Simulation summary

[optB88-vdW] 2H-tungsten disulphide, point defect Lu_W, site fraction 1/8: substitution energy = 0.6 eV
[MVS] tetragonal Ba₄GeP (P4/mmm, #123), neutral point defect V_Ba, simulation box of 24 atoms (remark: doubtful: the average over energy may be far from the value at the Fermi level itself, and can even change the other way): N(E) within ~0.4 eV of E_F = 0.440 states/eV per atom
[r2SCAN] SbGaSe₂Te, sheet: calculated largest E_g near the Fermi energy = 0.888 eV, calculated HOMO-LUMO gap = 0.888 eV
[r2SCAN+SOC] LaIr2GeP (P4/nmm), (100) surface, 4.1 Å film: work function = 3.9 eV
[PBEsol] Cu2AlBSe4 (I-4), (100) surface, 5.4 Å film (remark: doubtful: the cells may differ in a second way, such as a distortion that only some of them made, so their differences needn't come from the stated change): electron affinity = 4.8 eV
[r2SCAN] hexagonal Ca₆Pd₂Ge (P6̄2m, #189), (101̄0) surface, 13.4 Å thick: work function = 2.8 eV
[HSE06] tetragonal Fe₅B₂Si (I4/mcm, #140), point defect Pt_Si, site fraction 1/4: substitution energy = 1.2 eV
[MEAM (force field)] Fe4Co (P-3m1): atomic volume = 12 Å³/atom